Calculated properties

## CeY2PuP4 (space group P2/m)
DFT-r2SCAN results
average volume per atom: 23.9 Å³/atom

## Cs2SbF8 (space group C2/m)
DFT-r2SCAN results
average volume per atom: 23.5 Å³/atom